Computed values

A Ga atom (bonded to 4 O; 2.72 Å from the defect) at an O vacancy holding one H (charge -1; as H on metal; the missing O was bonded to 2 Ga and 2 Zn; nearest metals Zn at 1.8 Å, Zn at 2.2 Å, Ga at 2.7 Å, Ga at 3.1 Å and Ga at 3.4 Å) in In-Ga-Zn oxide (amorphous, 1:3:6 metal atomic ratio) was studied in DFT-r2SCAN (remark: such values missed their lab check; a learned potential made the glass; it may ionize in a larger cell; metals trap two of the electrons, and in HSE06 such forms are almost never as stable as charge +1), where its quadrupole coupling C_Q of ⁷¹Ga equals -31.7 MHz and its field-gradient asymmetry η equals 0.86. La,V-codoped polar orthorhombic HfO2 (Pca2₁) with 9.38% La and 9.38% V on the cation sites (no applied stress, Hf26La3V3O64 quasirandom supercell (one configuration), homogeneous reversal via polar-spacer layer interchange) was studied in r2SCAN+rVV10 (remark: not checked against measurements; the polar phase is strongly distorted), where its switching barrier equals 42.5 meV per formula unit, its energy of the reversed state relative to the start, with the dopants left in place equals 11.6 meV per formula unit and its spontaneous polarization (half the charge switched along c) equals 40.5 μC/cm². Within DFT-HSE06, an N atom (bonded to 2 Al at 1.89 to 2.15 Å and 2 Ga at 1.94 to 1.96 Å; 3.2 Å from the defect's centre; 0.8 Å into the Al0.25Ga0.75N from the interface at the N face (000-1) of Al0.25Ga0.75N) at an N dangling bond (backed by three Al) (charge 0; spin moment 1 μB; 1.3 Å into the Al0.25Ga0.75N from the interface at the N face (000-1) of Al0.25Ga0.75N) in a stack of Al2O3 on Al0.25Ga0.75N(0001) (remark: one small model of the interface; the glass has partly ordered) is found to have an intrinsic-atomic-orbital (IAO) charge of N (ground state) of -0.92 e. A surface Zr atom (bonded to 6 O, and to O of the adsorbate; 1.5 Å below the adsorbate-free surface's top heavy atom) beside intact adsorbed BuPO3H2 on hydroxylated m-ZrO2(-111) at a bridging OH coverage of 4.5 nm⁻² (0.75 nm⁻² coverage) was studied in r2SCAN ΔSCF on r2SCAN+rVV10 geometries (remark: its lab check passed, but had no case like this; its calibration, in a metal, may not carry over; at best metastable, as a reacted form is lower; less sure for a transition metal in a compound), where its core-level Zr 3d5/2 binding energy (from the vacuum level of the adsorbate-free surface, calibrated to one measured line) equals 185.99 eV. Within r2SCAN+rVV10, the band of the Si-H stretch of SiH bonded to three Si (one mode per cell) at the reacting site before the step Br* + H* → HBr(g) (at the two atoms of one dimer (Si-Br and Si-H)) on (2×1)-reconstructed Si(001) with all other surface sites left bare (in-plane cell area of 2.4 nm²) is found to have a harmonic wavenumber of 2175 cm-1, an anharmonic wavenumber (Morse estimate) of 2095 cm-1 and a harmonic wavenumber with D in place of H of 1565 cm-1. An added F atom (bonded to 5 Ti at 2.12 to 2.54 Å; 2.4 Å into the electrode from the electrode's outer plane) at interstitial F (2.4 Å into the electrode from the electrode's outer plane) in a stack of TiN(001)/monoclinic ZrO2(010)/TiN(001) capacitor with excess oxygen (5.5 atoms/nm²) was studied in PBEsol ΔSCF on r2SCAN geometries (remark: atoms' shifts narrowly missed their lab check; one small model of the interface; includes a wider rearrangement of the stack; atoms move off their sites), where its core-level F 1s binding energy (from the Fermi level, calibrated to one measured line) equals 685.72 eV. Within r2SCAN on r2SCAN+rVV10 geometries, a C atom (bonded to 2 H and 2 C; one of 2 alike) of intact adsorbed (benzene)(1,3-cyclohexadiene)ruthenium on bare Co(0001) (coverage 1.19 per nm²) (remark: partly dissociated, with a bond stretched by over 18%; the hole is probably overscreened in this small cell; a charge-transfer final state, so the main line may lie higher) is found to have a Bader charge of C (with the core hole, counting its charge) of -1.03 e and an adsorbate's gain of Bader electrons with the core hole (which overstates the charge transfer) of 0.78. Within rev-vdW-DF2, an ordered monolayer of the thiol C11H25NS (R-SH → RS* + ½ H2, R = 11-aminoundecyl) on adsorbate-free Al(111) surface (Γ = 3.63 molecules nm⁻², 1/cell) (remark: this kind of calculation missed its lab check; such changes were mostly too negative; a thicker slab binds a little more weakly) is found to have a change in work function on coating of -0.56 eV. the reaction Ru(CH2CHCHCH2)(PhEt)* → Ru(CH2CHCHCH)(PhEt)* + H* on Ru(0001) precovered with 7.5 NH per nm² (1.59 nm² cell, PhEt: ethylbenzene) was studied in harmonic transition-state theory on RPBE//rev-vdW-DF2 (remark: an adsorbate's ring lies on the surface, and has nearly left its metal; the layer has a lower arrangement that the search missed; the barrier may be far too high, as the path may not begin at the reactant's lowest pose; may be too fast, as any rise to the separated fragments isn't counted; the reactant is unbound in this method, so this means little), where its log10 of the forward rate constant in s⁻¹ (200 °C) equals 4.5, its log10 of the forward rate constant in s⁻¹ (300 °C) equals 6.1 and its log10 of the forward rate constant in s⁻¹ (400 °C) equals 7.3. the reaction NiCp(NO)* → Ni(cyclo[CCHCHCHCH])(NO)* + H* on Ni/Si-terminated NiSi(111) precovered with 5.2 Cl per nm² (1.16 nm² cell) was studied in harmonic transition-state theory on optB88-vdW//rev-vdW-DF2 (remark: the same calculation in rev-vdW-DF2 missed its lab check on clean surfaces' barriers; the barrier may be too high, as the path starts above the reactants' lowest state; the layer rearranges into a higher form than its reference, and a lower one may exist; the search may have missed a lower arrangement of the layer; may be too fast, as any rise to the separated fragments isn't counted), where its log10 of the reaction probability per collision from the gas (300 °C, if the layer doesn't block it) equals -9.0. A hydroxyl's H at interstitial H (charge -1; with two electrons trapped on metals) in In-Ga-Zn oxide (amorphous, 2:1:3 metal atomic ratio) was studied in DFT-r2SCAN (remark: such values missed their lab check, which had only other elements; a learned potential made the glass; most sites may ionize in a larger cell; some sites aren't minima in HSE06; most sites include a lasting rearrangement of the glass; most sites are probably less stable than at charge +1), where its size of the quadrupole coupling C_Q of ²H (mean over the 4 sites where its O is bonded to 3 Zn) equals 0.205 MHz. Within ωB97M-V//ωB97X-D3(BJ), the gas-phase dissociative electron attachment e⁻ + ScH(NEtMe)2 → Sc(NEtMe)2⁻ + H (remark: not checked against measurements) is found to have a thermochemical threshold energy at 0 K of 2.64 eV. Within r2SCAN ΔSCF on r2SCAN+rVV10 geometries, an O atom (bonded to C and Zr; accepting an H bond from O; one of 4 alike) of intact adsorbed Zr(OEt)4 on silanol-terminated SiO2 (α-cristobalite, (101) face) with 4.9 single ≡Si–OH sites per nm² (0.61 nm⁻² coverage) (remark: not checked against measurements) is found to have a core-level O 1s binding-energy shift (relative to O bonded to C and Zr in gaseous Zr(OEt)4) of 0.01 eV, an initial-state part of the O 1s shift (relative to O bonded to C and Zr in gaseous Zr(OEt)4) of 0.70 eV and a final-state (screening) part of the O 1s shift (relative to O bonded to C and Zr in gaseous Zr(OEt)4) of -0.69 eV. Within B3LYP-D4/C-PCM, the second intermediate in the aqueous cleavage of the Ge-S bond of Ge(OH)3-SGeH3 (a cluster model of sulfur-passivated germanium) by HF (3 further explicit waters, etchant at 1 mol/L, associative path; at this point: adduct) is found to have a Ge-S distance (bond to the leaving group) of 2.826 Å, a Ge-F distance (new bond) of 1.822 Å and an angle between the new bond and the bond to the leaving group of 175 degrees. An ordered monolayer of the thiol C7H8S (R-SH → RS* + ½ H2, R = benzyl) on pristine RuAl(110) was studied in r2SCAN+rVV10 on rev-vdW-DF2 geometries (remark: this kind of calculation missed its lab check; r2SCAN+rVV10's magnetism here may be an artefact; at one density or more, a ring has leant over, and binds through its carbons), where its packing density with the lowest energy per molecule (out of 3.19 and 3.99) equals 3.19 molecules/nm². the reaction SiH* → H* + Si* on Si-terminated Mo3Si(110) precovered with 8.9 C per nm² (1.35 nm² cell) was studied in rev-vdW-DF2 (remark: this method missed its lab check on clean surfaces' barriers; the surface itself rearranges; the layer rearranges into a higher form than its reference, and a lower one may exist; an adsorbed atom has sunk below the surface; an adsorbed state may be short-lived; the barrier may be far too high, as the path may not begin at the reactant's lowest pose; may include a further rebuilding of the surface), where its reverse activation barrier from the separately adsorbed products equals 1.17 eV. the gas-phase dissociative electron attachment e⁻ + Pt(MeCp)Me2(NH2) → Pt(MeCp)Me(NH2) + CH3⁻ was studied in PBE0-D3(BJ)//ωB97X-D3(BJ) (remark: not checked against measurements), where its thermochemical threshold energy at 0 K equals 1.90 eV. An ordered monolayer of the alcohol C4H10O (R-OH → RO* + ½ H2, R = butyl) on adsorbate-free Au(111) surface (Γ = 5.49 molecules nm⁻², 2/cell) was studied in BEEF-vdW on rev-vdW-DF2 geometries (remark: this kind of calculation missed its lab check; such changes were mostly too negative; without the herringbone reconstruction), where its change in work function on coating equals -0.46 eV. A defect pair of a N atom occupying an O lattice site and the Mg vacancy in periclase (magnesium oxide) (charge -1, spin 1, approx. C2v) was studied in DD-PBE0 on HSE06 geometries (remark: such values missed their lab check; not corrected for spin contamination; values under 150 MHz may be the supercell's), where its zero-field splitting D (spin-spin part only) equals 43894 MHz and its size of the zero-field splitting E (spin-spin part only) equals 125 MHz. Within ωB97X-D3(BJ), the product complex of the gas-phase ligand exchange Ni(CH2CHCH2)Cp + GeH4 → NiHCp + GeH3CH2CHCH2 (2S+1 = 1) is found to have an entropy at 298 K and 1 bar relative to the separated reactants of -144.0 J/(mol K) and a total Hirshfeld charge on the first reactant's atoms of -0.01 e. Within DFT-r2SCAN, diffusion of the pair of substitutional Ag and a vacancy on Si sites along the (112)[1-10] symmetric tilt grain boundary in C11b WSi2 (remark: not checked against measurements; may depend on the cell's width) is found to have a migration barrier (along [1-10]) of 2.24 eV, a migration barrier in the easiest direction minus the bulk's of 1.42 eV and a migration barrier in the easiest direction minus the bulk's, plus the segregation energy of -1.03 eV. Within r2SCAN+rVV10 + harmonic transition-state theory on rescaled rev-vdW-DF2 geometries and vibrations, inward transport of atomic nitrogen at the TaSi2 (10-12) facet terminated by silicon (4.9 at./nm² of adsorbed N (5 per simulation cell), surface-to-subsurface migration of the weakest-bound atom between its most stable sites, final depth up to 2.15 Å, others as surface spectators) (remark: not checked against measurements) is found to have a log10 of the rate constant in s⁻¹ (200 °C) of 1.8, a log10 of the rate constant in s⁻¹ (300 °C) of 3.8 and a log10 of the rate constant in s⁻¹ (400 °C) of 5.2. A surface Ti atom (bonded to 9 Ti, and to 2 O and 3 C of the adsorbate; level with the adsorbate-free surface's top heavy atom) beside reacted Mo(CO)6 (split into C4MoO4 (on Ti), C (on Ti), O (on Ti) and CO (on Ti)) on bare Ti(0001) (coverage 0.84 per nm²) was studied in PBEsol ΔSCF on r2SCAN+rVV10 geometries (remark: its lab check passed, but had no case like this; other products may be lower), where its core-level Ti 2p3/2 binding energy (from the Fermi level, calibrated to one measured line) equals 453.79 eV and its core-level Ti 2p3/2 binding-energy shift (relative to the substrate's own line) equals 0.06 eV. Within DD-PBE0, a single O2 molecule in an interstitial position in amorphous 1:2 Ga-Zn oxide (at the edge of a void, where it stays an S = 1 O2 molecule at net charge 0, one O with no metal neighbor and the other attached to Zn at 2.49 Å) (remark: a learned potential made the glass; not checked against measurements, and a related check on crystals missed; one site in one model) is found to have a transition level below conduction band (0/-2) of 1.14 eV, a transition level below conduction band (0/-1) of 1.20 eV and a transition level below conduction band (-1/-2) of 1.09 eV.